We ran rev-vdW-DF2 on Pt(111) with adsorbed cyclo-CCHCH(O)CHCH and found that its smallest bond length between O of the adsorbate and Pt of the surface is 2.02 Å, its smallest bond length between C of the adsorbate and Pt of the surface is 1.97 Å, its O–C bond length in the adsorbate is 1.39 Å and its r_max(C–C), adsorbate-internal bonds is 1.57 Å.